Computed values

KZr5N6 (P-3m1) by phonons alone in PBEsol, at 300 K -> 300 K mean free path of conduction electrons 3.6 nm